Computed values

| Formula | Space group | System | Functional | Remark | A$_{iso}$(²⁹Si) [MHz] | Axial spin-dipolar term b of the ²⁹Si A-tensor (A∥ = a$_{iso}$ + 2b) [MHz] |
|---|---|---|---|---|---|---|
| diamond cubic Si | Fd-3m | B on Si's site next to interstitial Fe, charge 0, spin 3/2, about C3v symmetry, nucleus: Si with 4 Si at 2.35 to 2.36 Å, 4.62 Å from the atom with the most spin, mean of 3 alike | PBEsol on HSE06 geometries | the isotropic part lacks core polarization | -4.13 | -0.76 |